UB2O6 (C2/c), sheet, 1 layer
functional: HSE06+D3(BJ)
E<sub>vac</sub> − E<sub>CBM</sub>: 4.31 eV

orthorhombic S3 Sr1(100) slab (Aea2), 16.9 Å film
functional: HISS
E<sub>vac</sub> − E<sub>CBM</sub>: 2.72 eV

orthorhombic Mg1 O2 Zn1(100) slab (Pmma), 14.8 Å film
functional: HSE12
E<sub>vac</sub> − E<sub>CBM</sub>: 1.86 eV

tetragonal Al1 I4 Na1(100) slab (I-4), 10.7 Å film
functional: r2SCAN+rVV10
E<sub>vac</sub> − E<sub>CBM</sub>: 2.37 eV

MgHgS2 (R-3m), (11-20) surface, 7.9 Å film
functional: r2SCAN meta-GGA
E<sub>vac</sub> − E<sub>CBM</sub>: 3.95 eV

orthorhombic Cs1 F1 H2 Na2(010) slab (Immm), 11.5 Å film
functional: r2SCAN+rVV10
E<sub>vac</sub> − E<sub>CBM</sub>: 0.49 eV

CuCrS2 (R3m), (11-20) surface, 6.9 Å film
functional: SCAN
E<sub>vac</sub> − E<sub>CBM</sub>: 4.80 eV

tetragonal Al2 Ba1 S4(100) slab (I422), 7.7 Å film
functional: PBEsol+D3(BJ)
E<sub>vac</sub> − E<sub>CBM</sub>: 2.84 eV